Calculated properties

With r2SCAN, we obtain for CaTi3O7 (space group Pnma) a C11 of 32.1 GPa, a C12 of 31.9 GPa, a C13 of 8.6 GPa, a C22 of 243 GPa, a C23 of 21.4 GPa and a C33 of 188 GPa.